DFT results

We ran r2SCAN ΔSCF on r2SCAN+rVV10 geometries on an F atom (bonded to Si of the surface) of reacted F2 (split into FHO (with OH from the slab, with no bond to the surface) and F (on Si)) on (0001)-oriented crystalline SiO2 (α-quartz) with 9.7 geminal surface hydroxyls per nm² (adsorbed at an areal density of 0.70/nm²) (remark: not checked against measurements; other products may be lower) and found that its F 1s core-level shift with respect to F bound to another F in gaseous F2 is -4.12 eV, its F 1s XPS shift, initial-state part (ref. F bonded to F in F2 gas) is -2.47 eV and its final-state contribution ΔE_final to the F 1s BE shift from F bonded to a neighboring F in gaseous F2 is -1.65 eV.

When an F atom (bonded to Hf; one of 3 alike) of intact adsorbed HfF4 on amorphous Al2O3 surface with OH at an areal density of 7.2 nm⁻² (adsorbed at an areal density of 0.90/nm²) is calculated with r2SCAN ΔSCF on r2SCAN+rVV10 geometries (remark: not checked against measurements; one small patch, and a learned potential made the glass; the surface is metastable, as it has a lower form; a bond of the surface opens), the EB(F 1s) − EB(F 1s, F bonded to Hf in HfF4 gas) is -3.43 eV, the initial-state contribution to the F 1s core-level shift relative to F bonded to Hf in gas-phase HfF4 is -2.41 eV and the final-state contribution to the F 1s core-level shift relative to F bonded to Hf in gas-phase HfF4 is -1.02 eV.

When an F atom (in F5Mo; bonded to Mo; one of 2 alike) of the adsorbed product of the step O-H* + MoF6 → O-MoF5* + HF on hydroxylated m-HfO2(-111) slab with 2.3 singly coordinated and 2.3 bridge-bonded OH groups per nm² of surface (adsorbed at an areal density of 0.76/nm²) is calculated with r2SCAN ΔSCF on r2SCAN+rVV10 geometries (remark: not checked against measurements; the product may have lower forms), the EB(F 1s) − EB(F 1s, F bonded to Mo in MoF6 gas) is -3.37 eV, the initial-state contribution to the F 1s core-level shift relative to F bonded to Mo in gas-phase MoF6 is -2.09 eV and the final-state contribution to the F 1s core-level shift relative to F bonded to Mo in gas-phase MoF6 is -1.28 eV.